DFT results

Q: What does LDA give for MgSi [No. 63]?
A: The density of states within about 0.2 eV of the Fermi level is 0.334 states/eV per atom and the mean Fermi velocity is 7.861 10⁵ m/s.

Task: estimate the r2SCAN result for TiRuW2N4 [Pmm2].
Answer: energy of formation -0.48 eV/atom

Task: estimate the PBEsol result for Ca2AuCu [Fm-3m].
Answer: energy of formation -0.38 eV/atom

Task: estimate the rev-vdW-DF2 result for SnNaN [No. 186].
Answer: calculated smallest direct gap 1.275 eV

Task: estimate the r2SCAN result for Zn3Cd4S5Te2 [No. 160] (P = 3 GPa).
Answer: lattice constant a 4.043 Å, lattice constant c 71.51 Å, density 5.223 g/cm³, mean distance to the nearest neighbour 2.448 Å, shortest distance from Zn to its first shell of neighbours 2.307 Å and longest distance from Zn to its first shell of neighbours 2.590 Å

Q: What does MACE-MPA-0 (machine-learned potential) give for Rh4Nb4SbP3 [No. 215]?
A: The bulk modulus is 176 GPa.

Q: What does PBEsol give for LaCaNaF6 [No. 143] ((0001) plane strained biaxially by -3%, remaining dimensions unchanged)?
A: The calculated band gap is 6.88 eV.

Task: estimate the HSE06 result for GaLaSe2 [No. 166].
Answer: volume 29.7 Å³/atom

Q: What does MACE-MPA-0 (machine-learned potential) give for LaYNb4Ru6 [I4/mmm]?
A: The transverse speed of sound in a polycrystal is 2.236 km/s and the elastic Debye temperature is 286.3 K.

Q: What does LDA give for HfZrPb [P4/nmm]?
A: The density of states within about 0.2 eV of the Fermi level is 0.768 states/eV per atom.

Q: What does r2SCAN give for Pt2MoW [No. 123]?
A: The density of states within about 0.2 eV of the Fermi level is 0.784 states/eV per atom, the mean Fermi velocity is 4.332 10⁵ m/s, the shear modulus (Hill average) is 152.7 GPa, the Young's modulus (Hill average) is 392.5 GPa, the elastic constant C11 is 622.1 GPa and the elastic constant C12 is 81.05 GPa.

Q: What does LDA give for AlB2 [P6/mmm] (+1.2% uniaxial strain along [11-20])?
A: The lowest optical phonon at the zone centre (negative if imaginary) is 288.2 cm⁻¹.